First-principles data

RhTa$_3$ (310) surface in Pm$\bar{3}$n / PBEsol / surface energy σ 3.14 J m⁻²
TiGeSi (010) surface in Cmcm / r2SCAN / surface energy σ 1.35 J m⁻²
NdGaSb2 in I-42d, (110) surface / r2SCAN / surface energy σ 0.72 J m⁻²
anti-ThCr2Si2-type BiCe₂O₂, (102) surface plane / r²SCAN+rVV10 / surface energy σ 0.93 J m⁻²